| formula | case | method | remark | reaction energy per molecule relative to the uncoated surface and gas-phase molecules (negative = favorable) [eV] | work function of the bare surface [eV] |
|---|---|---|---|---|---|
| clean Pt(111) | ordered monolayer of the phosphonic acid C18H39O3P (R-PO(OH)2 → RPO3* + H2, R = octadecyl), 1-molecule cell, 3.75 molecules/nm² | BEEF-vdW on rev-vdW-DF2 geometries | not checked against measurements | -0.58 | 5.93 |